Calculated properties

(101) surface of α-cristobalite SiO₂ with a single-silanol density of 4.9 nm⁻², etch step (*O)SiF3 + CF2(g) → SiF3-CF2-*O (CF2 inserting into the Si-O back bond; once the site has reacted with 2 HF), 1.63 nm² cell / HSE06-D3(BJ)//r2SCAN+rVV10 with a CCSD(T) cluster correction (remark: r2SCAN+rVV10 missed its lab check on barriers) / energy barrier from the adsorbed reactants to the transition state: 1.21 eV / E(TS) − E(separated reactants): 0.87 eV / reverse barrier: 1.34 eV
Si(100)-(2×1):H with one H per dimer atom, etch step (*Si)2(*SiH)SiH + I(g) → (*Si)2(*SiH)Si• + HI(g) (I• taking H), 1.18 nm² cell / r2SCAN+rVV10 (remark: this method missed its lab check on barriers; a lower path may exist; semilocal DFT tends to lower or remove radicals' barriers; the products lie above the transition state; the saddle covers only part of the step) / energy barrier from the adsorbed reactants to the transition state: 0.07 eV / effective activation energy Ea,eff (largest rise from any state to any subsequent state, desorption included): 0.62 eV